Na5FeCl8 [Cmmm]; r²SCAN+U+rVV10 shifted to the HSE06 gap; optical absorption edge at 1 μm⁻¹ (direct transitions only): 3.43 eV; calculated E_onset − E_g: 0.19 eV; optical absorption edge at 10 μm⁻¹ (direct transitions only): 3.53 eV; direct contribution to the absorption coefficient at 589 nm: 0.00 per μm; ideal solar cell efficiency η (thickness L = 0.5 μm, direct absorption): 1.8 %
monoclinic Ca2PtSnO6 [No. 14]; r²SCAN shifted to the HSE06 gap; optical absorption edge at 1 μm⁻¹ (direct transitions only): 3.15 eV; calculated E_onset − E_g: 0.39 eV; optical absorption edge at 10 μm⁻¹ (direct transitions only): 3.50 eV; direct contribution to the absorption coefficient at 589 nm: 0.00 per μm; ideal solar cell efficiency η (thickness L = 0.5 μm, direct absorption): 3.8 %
trigonal KLuCr2O8 [No. 164]; r²SCAN shifted to the HSE06 gap; optical absorption edge at 1 μm⁻¹ (direct transitions only): 4.05 eV; calculated E_onset − E_g: 0.07 eV; optical absorption edge at 10 μm⁻¹ (direct transitions only): 4.13 eV; direct contribution to the absorption coefficient at 589 nm: 0.00 per μm; ideal solar cell efficiency η (thickness L = 0.5 μm, direct absorption): 0.0 %
orthorhombic MgFe2F6 [No. 58]; r²SCAN+U shifted to the HSE06 gap; optical absorption edge at 1 μm⁻¹ (direct transitions only): 6.06 eV; calculated E_onset − E_g: 2.22 eV; optical absorption edge at 10 μm⁻¹ (direct transitions only): 8.15 eV; direct contribution to the absorption coefficient at 589 nm: 0.00 per μm; ideal solar cell efficiency η (thickness L = 0.5 μm, direct absorption): 0.0 %
monoclinic Na3SmTm2Se6 [No. 12]; r²SCAN+rVV10 shifted to the HSE06 gap (remark: 4f levels left out); optical absorption edge at 1 μm⁻¹ (direct transitions only): 3.56 eV; calculated E_onset − E_g: 0.93 eV; optical absorption edge at 10 μm⁻¹ (direct transitions only): 3.67 eV; direct contribution to the absorption coefficient at 589 nm: 0.00 per μm; ideal solar cell efficiency η (thickness L = 0.5 μm, direct absorption): 0.9 %
monoclinic Sr3OTe2 [No. 15]; r²SCAN+rVV10 shifted to the HSE06 gap; optical absorption edge at 1 μm⁻¹ (direct transitions only): 3.47 eV; calculated E_onset − E_g: 0.20 eV; optical absorption edge at 10 μm⁻¹ (direct transitions only): 3.83 eV; direct contribution to the absorption coefficient at 589 nm: 0.00 per μm; ideal solar cell efficiency η (thickness L = 0.5 μm, direct absorption): 1.4 %
tetragonal CuAlBr4 [No. 112]; r²SCAN+rVV10 shifted to the HSE06 gap; optical absorption edge at 1 μm⁻¹ (direct transitions only): 4.18 eV; calculated E_onset − E_g: 0.18 eV; optical absorption edge at 10 μm⁻¹ (direct transitions only): 5.26 eV; direct contribution to the absorption coefficient at 589 nm: 0.00 per μm; ideal solar cell efficiency η (thickness L = 0.5 μm, direct absorption): 0.0 %
monoclinic Na2Cr2SiS6 [No. 12]; r²SCAN shifted to the HSE06 gap; optical absorption edge at 1 μm⁻¹ (direct transitions only): 2.98 eV; calculated E_onset − E_g: 0.20 eV; optical absorption edge at 10 μm⁻¹ (direct transitions only): 3.02 eV; direct contribution to the absorption coefficient at 589 nm: 0.00 per μm; ideal solar cell efficiency η (thickness L = 0.5 μm, direct absorption): 4.5 %